Computed values

PBEsol run on ordered CuSn₀.₅Si₀.₅O₃ [Pmm2], on the lattice of Cu2SnGeO6 finished: magnetic moment per atom = 0.2 μB per atom
PBEsol run on Pb2BO3Br [P321] finished: directionally averaged long-wavelength refractive index = 2.115, signed birefringence (nε − nω) = -0.006
MACE-MPA-0 (machine-learned potential) run on cubic perovskite BaSiO3 [Pm-3m] finished: lowest optical phonon frequency at Γ (imaginary shown as negative) = -198.9 cm⁻¹
r2SCAN run on K₄AuBr₂Cl [P2/m], on the lattice of Rb4AuBr2Cl (remark: without LO-TO splitting) finished: ω_max(Γ) = 127 cm⁻¹
r2SCAN run on CaCu₄In [F4̄3m] finished: formation enthalpy = -0.2 eV atom⁻¹
PET-OMAD-S+D3(BJ) (machine-learned potential) run on ordered Ga₀.₈Al₀.₂As₀.₆Sb₀.₄ [R3m], +1.2% biaxial strain in the (10-10) plane (remark: without LO-TO splitting) finished: ω_max(Γ) = 358 cm⁻¹
r2SCAN run on In₂Au₃Sb₅ [R3m] finished: DOS near EF (about ±0.2 eV) = 0.569 states/eV per atom
PET-OMAD-S (machine-learned potential) run on Ca₃Cd₂ [Immm] (remark: without LO-TO splitting) finished: ω_max(Γ) = 183 cm⁻¹
r2SCAN+SOC run on TiNbGaC [P6₃mc] finished: volume = 14 A^3/atom
PBEsol run on Ba2Au3Ge [Pmm2] finished: lattice parameter a = 4.330 Å, b lattice parameter = 4.663 Å, unit-cell parameter c = 8.011 Å, mass density = 9.633 g cm⁻³, average nearest-neighbor distance = 2.874 Å
r2SCAN+rVV10 run on Co₂CuIn [P4/mmm] finished: magnetic moment per atom = 0.8 μB per atom
HSE06 run on Hf₄Nb₄ZnIn [Cmmm] finished: DOS near EF (about ±0.2 eV) = 0.802 states/eV per atom
HSE06 run on Sr6S5Se [C2/m], +2.25% biaxial strain in the (001) plane, other dimensions held finished: computed electronic band gap = 3.4 eV
r2SCAN run on Ca₂AuPd [P4/mmm] finished: phonon resistivity ρph perpendicular to c at T = 300 K = 11.50 μΩ cm, ρc (phonon-limited, 300 K) = 10.16 μΩ cm, EPC constant λ = 0.276, conduction-electron mean free path at 300 K = 14.00 nm
evGW0@r2SCAN run on ordered Ta₀.₅Nb₀.₅VO₅ [Amm2] finished: computed minimum direct band gap = 3.654 eV
PET-OMAD-S (machine-learned potential) run on ordered Na₀.₅Li₀.₅CsS [C2/m] finished: polycrystalline shear modulus in the Voigt-Reuss-Hill approximation = 5.58 GPa, VRH Young's modulus = 14.99 GPa, ν_VRH = 0.343, isotropic aggregate VP = 2.754 km/s, polycrystalline shear wave velocity = 1.346 km/s, Debye characteristic temperature from elastic data = 141.3 K